Formula  Symmetry  Method  Volume [A^3/atom]
MgPtNbO6  P42nm  DFT (r2SCAN)  11.2